Computed values

CCSD(T)//ωB97X-D3(BJ) predicts that gaseous PbCl3 (name: lead trichloride) (remark: not checked against measurements) has an IE_v of 9.94 eV, an adiabatic ionization energy (AIE) of 9.20 eV, a VEA of 4.27 eV, an EA (adiabatic) of 4.87 eV and an E(neutral) − E(anion) at the anion's equilibrium geometry of 5.21 eV.
r²SCAN+rVV10//rev-vdW-DF2 gives Si(CH3)3(N(C(CH3)(NCH3))(CH3)) adsorbed on the (111) surface of copper (remark: the same calculation in rev-vdW-DF2 missed its lab check on binding energies) a G_ads (harmonic), 10 Pa, 200 °C of 0.23 eV, a G_ads (harmonic), 10 Pa, 300 °C of 0.54 eV and a G_ads (harmonic), 10 Pa, 400 °C of 0.85 eV.
DFT (LDA) gives the P21/c monoclinic phase of HfO2 with Y dopants at 6.25% of cation sites and charge-neutralizing O vacancies at 1.56% of sites (+3% biaxial strain relative to the polar phase's (001) plane, lowest-energy orientation for this phase, one Hf30Y2O63 SQS cell) (remark: not checked against measurements) an average low-frequency dielectric constant at constant strain of 17.6, a clamped out-of-plane static permittivity, with the long and twofold axes both in the film plane of 19.4, a mean optical dielectric constant of 4.89, a smallest principal component of the clamped static dielectric tensor of 15.1, an intermediate principal static κ at fixed strain of 18.2 and a largest principal static relative permittivity ε^S of 19.5.
ωB97M-V//r²SCAN+rVV10 gives InMe3 adsorbed on hydroxylated monoclinic ZrO2(-111), with 4.5 bridging OH per nm² (adsorbed as the whole molecule, 0.75 per square nanometre) (remark: not checked against measurements; a bond of the surface opens) an electronic adsorption energy ΔE_ads, exothermic negative of -1.42 eV.
DFT (PBEsol) gives F incorporated interstitially at the interface of a commensurate heterostructure of tetragonal WSi2(110) and Ta-terminated WC-type TaN(0001) (one impurity atom per 0.71 nm², near-coincidence match of 4:9 surface cells, in-plane rotation 0.2°, misfit accommodated by straining TaN 3.1% and 2.3%) (remark: the same calculation in r2SCAN missed its lab check; an idealized interface, with no sites tried inside the TaN; the conductor would break within itself first) a Rice-Wang ΔW_sep per solute, solute retained on the cleaved WSi2 surface (< 0 embrittling) of -2.66 eV.
r²SCAN+rVV10 gives anatase TiO2:Er (2 Er replacing Ti, 1 O vacancy, 16-formula-unit cell) (most favorable arrangement found, P1 symmetry, no external stress, a ≤ b in the ideal anatase frame) (remark: this method missed its lab check; the anatase cell is probably only metastable; functionals disagree on whether it's polar; the cell is polar, so this may be a frozen ferroelectric's response) a soft-mode frequency ωs in the a direction of 252 cm^-1, a wavenumber of the soft transverse optical phonon polarised along b of 244 cm^-1, a soft-mode wavenumber along c of 339 cm^-1, an a-axis soft-mode contribution normalized to the a-axis ionic dielectric constant of 0.27, a Δε_soft/ε_ion along b of 0.26 and a ratio of the soft-mode dielectric strength to the ionic permittivity along c of 0.09.
RPBE + defect scattering theory gives a Ni substitutional on Cu (Ni_Cu) in monoclinic Al1 Cu1 (C2/m) (Cu sublattice 4i, first neighbor Al, first-neighbor distance 2.38 Å, cell choice β = 125°) (remark: not checked against measurements) a Tr(Δρ0)/(3c) (c → 0) of 0.865 μΩ cm per at.%.
HISS gives In on Si's site with added H near the interface of HfO2/SiO2 on Si0.75Ge0.25(001) strained to Si (3.0 Å into the Si0.75Ge0.25 from interface 1, its upper (001) face against SiO2) (remark: one site in one model; not checked against measurements) a detachment energy of hydrogen as a free atom, with the charge state staying at 0 of 2.38 eV, a binding energy relative to an isolated H atom (positive if bound) with the Fermi level at the valence band maximum of Si0.75Ge0.25 of 2.38 eV, an energy gain on capture of a neutral H atom from vacuum (Fermi level at the centre of the Si0.75Ge0.25 gap, positive if exothermic) of 1.95 eV and a binding energy with respect to free atomic hydrogen for a Fermi level at the Si0.75Ge0.25 conduction-band edge (positive means favourable) of 1.37 eV.
detailed balance with unit sticking on rev-vdW-DF2 gives SiH3Cl adsorbed on Si-terminated TaSi2(10-12) (remark: this method missed its lab check on binding energies) a common logarithm of the desorption rate coefficient k_des in s⁻¹ at 200 °C of 6.8, a common logarithm of the desorption rate coefficient k_des in s⁻¹ at 300 °C of 8.5 and a common logarithm of the desorption rate coefficient k_des in s⁻¹ at 400 °C of 9.6.
r²SCAN ΔSCF gives a Zn atom (neighbours O at 1.84, 1.91 and 1.99 Å; nearest metal Ga at 2.73 Å; 2.75 Å from the defect) at an O vacancy (charge +2; the missing O was bonded to 2 Ga and 1 Zn; nearest metals Zn at 2.8 Å, Ga at 3.0 Å, Ga at 3.1 Å, Ga at 3.1 Å and Zn at 3.1 Å) in InGaZnO4 (amorphous, low density, 5.24 g/cm³) (remark: not checked against measurements; a learned potential made the glass; includes a lasting rearrangement of the glass; without the cell's charged background, about 0.2 eV higher per unit of positive charge) a Zn 2p core-level shift (CLS) from the mean Zn binding energy in the pristine film of 1.17 eV.
hybrid DFT (HSE06) gives near-interface oxygen vacancy in a-HfO2/a-SiO2 (2.0 Å into the amorphous HfO2 from interface 1, total charge 0, reaction: among the atoms of the O vacancy + H2, a step that breaks Hf-H, Hf-O, Hf-H, Hf-O, Hf-O and Hf-H and forms Hf-O, Hf-H, Hf-O, Hf-O, Hf-O, Hf-O, Hf-H, Hf-H and O-Si) (remark: one path at one site in one model; may include a change elsewhere in the stack; the start differs between HSE06 and r2SCAN; not checked against measurements) an energy of the final state relative to the initial state of -0.34 eV.
ωB97M-V//PBE0-D3(BJ) in PySCF predicts that the gas-phase reaction YCp2(SMe) → YCp2 + SMe (remark: not checked against measurements) has a bond dissociation enthalpy (BDE) at 298 K of 385.8 kJ/mol.
harmonic transition-state theory on optB88-vdW//rev-vdW-DF2 predicts that the elementary step HN(CH3)2* + * → N(CH3)2* + H* on NiSi2(111) with Si termination (remark: the same calculation in rev-vdW-DF2 missed its lab check on barriers) has a decadic logarithm of the forward rate coefficient in s⁻¹ at 200 °C of 3.9, a decadic logarithm of the forward rate coefficient in s⁻¹ at 300 °C of 5.5, a decadic logarithm of the forward rate coefficient in s⁻¹ at 400 °C of 6.6, a log₁₀(k_−1/s⁻¹), reverse step, per site with θ = 1 for each reacting adsorbate, T = 300 °C of 1.9 and a log10 of the reaction probability per incident gas molecule at 300 °C of -1.9.
rev-vdW-DF2 gives MoOBr adsorbed on Si-terminated hexagonal MoSi2(10-11) (remark: this method missed its lab check on binding energies) a G_ads (harmonic), 10 Pa, 200 °C of -4.02 eV, a G_ads (harmonic), 10 Pa, 300 °C of -3.71 eV and a G_ads (harmonic), 10 Pa, 400 °C of -3.41 eV.
r²SCAN-D4//ωB97X-D3(BJ) predicts that the gas-phase electron-impact dissociative ionization HfHF2 + e⁻ → F⁺ + HfHF + 2e⁻ (remark: not checked against measurements) has an Eth (thermochemical, 0 K) of 24.70 eV.
rev-vdW-DF2 gives CH2 on the Si-terminated (111) surface of CoSi2 (remark: this method missed its lab check) an energy of formation from CH4(g) and H2(g) of 0.79 eV.
optB88-vdW//r²SCAN+rVV10 predicts that the reaction [C5H6O2]H* + RuCp2 → [C5H6O2]Ru(C5H5)* + CpH (RuCp2 = bis(cyclopentadienyl)ruthenium) at a full inhibitor layer of acetylacetone (enol) (bound by Hacac → C5H7O2* + ½ H2; 2.5 per nm²), less one molecule per cell, on bare Ru(0001) (1.57 nm² cell) (remark: not checked against measurements; from a constrained structure, not a true saddle) has an ETS − E(separated reactants) of 0.16 eV and an activation barrier from the adsorbed state of 1.03 eV.
DFT (PBEsol) gives a 3-atom Al cluster on Rh(111) (lowest form found, unreacted with the surface) (remark: the same calculation in r2SCAN+rVV10 missed its lab check) an energy gain per atom on clustering of isolated adatoms (positive if clustering is favorable) of 0.16 eV, an energy cost of splitting off one atom as an isolated adatom of 0.40 eV, a formation energy per atom relative to the bulk metal of -1.10 eV and an energy released per atom on forming the adsorbed cluster from free gas-phase atoms (positive if exothermic) of 4.91 eV.
ωB97M-V//ωB97X-D3(BJ) gives the splitting of the free IrCl⁺ molecular ion into a singly charged iridium cation and a neutral chlorine atom (remark: not checked against measurements; a ground state's spin is unsure) an E_diss at 0 K of 3.45 eV.
r²SCAN-D4//ωB97X-D3(BJ) predicts that the gas-phase electron-impact dissociative ionization e + SiFCl3 → SiFCl2⁺ + Cl + 2e (remark: not checked against measurements) has an Eth (thermochemical, 0 K) of 12.96 eV.
HSE06-D3(BJ)//r²SCAN+rVV10 predicts that the reaction O-H* + Hf(MeCp)2Me(OMe) → O-Hf(MeCp)2(OMe)* + CH4 (Hf(MeCp)2Me(OMe) = methoxo(methyl)bis(methylcyclopentadienyl)hafnium) at a full inhibitor layer of (dimethylamino)trimethylsilane (bound by SiMe3(NMe2) + H* → SiC3H9* + C2H7N; 2.8 per nm²) on amorphous SiO2 film surface with an areal OH density of 4.1/nm² (cell footprint 1.45 nm²) (remark: not checked against measurements; a structure isn't fully relaxed; from a constrained structure, not a true saddle; one patch of a glass that a learned potential made; the slab has a lower form) has an ETS − E(separated reactants) of 2.96 eV, an activation barrier from the adsorbed state of 3.74 eV and a transition-state destabilization by the inhibitor (positive if raised), inhibited minus uninhibited surface at their respective best sites of 3.76 eV.
r²SCAN on r²SCAN+rVV10 geometries predicts that a Cl atom (in Cl3Si; bonded to Si; one of 3 alike) of reacted SiCl4 (split into Cl3Si (on As) and Cl (on Ga)) on bare GaAs (110) substrate (surface concentration Γ = 0.74 nm⁻²) (remark: other products may be lower) has a ground-state q_Bader(Cl) of -0.74 e, a Q_Bader of Cl (final state, incl. core-hole charge) of -0.03 e, an extra electrons in the adsorbate's Bader volumes with the core hole relative to the ground state (overestimate of charge transfer) of 0.38 and a peak-to-peak variation of the initial-state chlorine 2p3/2 shift among like atoms of 0.36 eV.
HISS gives O interstitial in 2:3:1 (In:Ga:Zn) amorphous In-Ga-Zn oxide (at a site where it rests at charge 0 as a peroxide ion, with O bonded to In at 2.13 Å, In at 2.19 Å, and O bonded to Ga at 2.00 Å, Zn at 2.01 Å, Fermi level at the conduction band minimum, against ½O2) (remark: a learned potential made the glass; not checked against measurements, and a related check on crystals missed; one site in one model) a formation energy in charge state 0 of 0.83 eV and a formation energy in charge state -2 of -1.57 eV.
RPBE//r²SCAN+rVV10 gives the reaction Al* + 3 F* + 2 PMe3(g) → Al vacancy + AlF3(PMe3)2(g) at a top Al atom (originally bonded to 5 F) on amorphous AlF3 (simulation cell with a 1.39 nm² cross-section parallel to the surface) (remark: not checked against measurements; one site of one small amorphous model) a ΔE_overall per atom removed of 0.82 eV.
DFT (LDA) gives t-phase HfO2 (P42/nmc) with 12.5% Al (cation-site basis) and 3.12% compensating O vacancies (O-site basis) (-2% biaxial strain relative to the polar phase's (111) plane, lowest-energy orientation for this phase, one Hf28Al4O62 SQS cell) (remark: not checked against measurements; the tetragonal cell is distorted, and is tetragonal only on average) a smallest of the three pseudocubic lattice parameters of 4.971 Å, an intermediate pseudocubic lattice parameter of 5.005 Å and a length of the longest pseudocubic cell edge of 5.076 Å.
r²SCAN+rVV10 predicts that Sc/1T-ZrS2 monolayer with one upper-face S monovacancy (one Sc atom, no substrate) (remark: not checked against measurements; may not be converged; a trap on the path costs more to leave) has an energy barrier for penetration through the sheet from above, measured from the landing site of 1.51 eV and a crossing barrier from the lower face to the upper face, with the landed adatom as initial state of 1.61 eV.
rev-vdW-DF2 on r²SCAN+rVV10 geometries gives single Li atom on freestanding h-BN monolayer with a 21.8° tilt grain boundary of pentagon-heptagon (5-7) pairs containing N-N bonds (remark: the same calculation in r2SCAN+rVV10 missed its lab check) a −ΔE_ads at the most stable site, relative to the free atom of 1.00 eV, a transition-state energy for penetration relative to the free atom of 1.23 eV, a lowest-energy-site energy with respect to an adatom on the pristine monolayer of -0.83 eV and a transition-state energy for passing through the sheet, relative to an adatom on the pristine sheet of 1.41 eV.
harmonic transition-state theory on RPBE//rev-vdW-DF2 predicts that scission of surface-bound Al(C2H5)2Cl into surface-bound Al(C2H5)Cl and C2H5 on the Al/Ir termination of IrAl(110) has a decadic logarithm of the forward rate coefficient in s⁻¹ at 200 °C of 11.8, a decadic logarithm of the forward rate coefficient in s⁻¹ at 300 °C of 11.9, a decadic logarithm of the forward rate coefficient in s⁻¹ at 400 °C of 12.0, a log₁₀(k_−1/s⁻¹), reverse step, per site with θ = 1 for each reacting adsorbate, T = 300 °C of 7.2 and a log10 of the reaction probability per incident gas molecule at 300 °C of -1.0.
scalar-relativistic r²SCAN gives the isolated neutral O–Ag diatomic system (lowest state found, classical two-body scattering using the repulsive portion of V(R), COM collision energy) (remark: not checked against measurements) a diffusion cross section at 100 eV of 2.76 Å², a diffusion cross section at 300 eV of 1.64 Å², a diffusion cross section at 1000 eV of 0.841 Å² and a diffusion cross section at 3000 eV of 0.385 Å².
ωB97X-D3(BJ) gives gaseous MnI2⁺ (quintet, cation of: manganese diiodide) a distance from the manganese centre to a ligand iodine atom of 2.509 Å and a θ(I–Mn–I) of 82 deg.
HSE06 at r²SCAN's lattice predicts that C on Si's site in β-Si3N4 (P63/m) (charge +1, Cs symmetry, local vibrational mode: the highest of 2, mainly a stretch of N-C) has a vibrational frequency in the harmonic approximation of 1305 cm^-1.
r²SCAN+rVV10 gives t-phase Hf0.5Zr0.5O2 (P42/nmc) with 6.25% Y (cation-site basis) and 1.56% compensating O vacancies (O-site basis) (0% biaxial strain relative to the polar phase's (111) plane, lowest-energy orientation for this phase, one Hf15Zr15Y2O63 SQS cell) a ρ of 8.111 g/cm3 and an effective polar phonon frequency ω_eff of 205 cm^-1.